| Compound | Functional | Binding energy [eV] |
|---|---|---|
| three-coordinate F in the HfO2 layer of a HfO2 (2 nm)/SiO2 (1.07 nm) gate stack with an interface dipole of +0.4 V | DFT-HSE06 | 0.000 |